Simulation summary

Mg4ZrSiO8 in C2/m by MACE-MPA-0 (machine-learned potential) -> ΔHf -2.90 eV per atom
Ca1 O6 Sr1 Ta2 in Amm2, on the lattice of SrCaRu2O6 by GGA-PBEsol -> mean nearest-neighbour (NN) spacing 2.084 Å, average of the 6 shortest interatomic distances from the Ta site 2.035 Å
Al2 In1 P3 in Pmm2 by MACE-MPA-0 (machine-learned potential) -> volume per atom 22.5 Å³/atom
TiTaCo8Cu2 in R3m, -2% uniaxial strain along [0001] by EAM (force field) -> volume per atom 12.4 Å³/atom
Nb1 Se8 W3 in Pmm2 by GFN1-xTB (tight binding) (remark: without LO-TO splitting) -> highest optical phonon frequency at Γ 303 cm-1
Ge4InBi3Te10 in Pm by GGA-PBEsol -> volume per atom 31.0 Å³/atom
K4 P2 Zn1 in C2221, +4.5% biaxial strain in the (001) plane by RPBE -> calculated band-gap energy 1.14 eV
Ge2 Si1 Sn1 in P-4m2, -1% uniaxial strain along [100] by DFT-LDA -> minimum optical phonon frequency ω_min at the Γ point (imaginary modes negative) 45.08 cm-1